[GGA-PBEsol] potassium tin antimonide (KSnSb) [R3m]: formation energy per atom = -0.33 eV atom⁻¹
[r²SCAN] Ge3Si11 [I-4m2]: V/N = 20.6 Å^3/atom
[r2SCAN+D3(BJ)-ATM] sodium bismuth oxide (Na7BiO6) [R3]: formation energy per atom = -1.48 eV atom⁻¹
[AM05] IrNi intermetallic [Pmmn]: min. optical phonon freq. at Γ (imag. as negative) = 140.6 cm^-1
[r²SCAN] Mg4PdTl intermetallic [I422]: min. optical phonon freq. at Γ (imag. as negative) = 70.41 cm^-1
[r2SCAN+D3(BJ)-ATM] yttrium germanide (YGe3) [Cmcm], +2% uniaxial strain along [010], other dimensions held: density of electronic states g(E) within roughly 0.2 eV on either side of the Fermi level = 0.281 states/eV per atom, strain energy Es = 3.800 meV atom⁻¹, stress along the uniaxial loading direction (positive for tension) = 2.911 GPa
[HSE] strontium lead tin oxide (Sr2PbSnO6) [P21/c], at 8 GPa: calculated band-gap energy = 2.78 eV
[PET-OMAD-S (machine-learned potential)] silver indium aluminum telluride (AgIn4AlTe8) [P-42m]: V/N = 33.5 Å^3/atom
[LDA] Rb2SBr4 [I4/mmm]: min. optical phonon freq. at Γ (imag. as negative) = 21.86 cm^-1
[GGA-PBEsol] Li2RbPBr6 [R-3] (remark: doubtful): mh* (harmonic average over directions) = 2.440 m0
[r²SCAN] AgCu4In intermetallic [F-43m]: cell parameter a = 6.967 Å, crystal density = 9.366 g/cm3, average distance from each atom to its closest neighbor = 2.603 Å
[GGA-PBEsol] TiIr7 intermetallic [Fm-3m]: density of electronic states g(E) within roughly 0.2 eV on either side of the Fermi level = 0.615 states/eV per atom, modulus of rigidity (Hill average) = 232.9 GPa, VRH Young's modulus = 574.1 GPa, elastic stiffness coefficient c11 = 586.1 GPa, elastic stiffness coefficient c12 = 243.7 GPa, elastic stiffness coefficient c44 = 286.2 GPa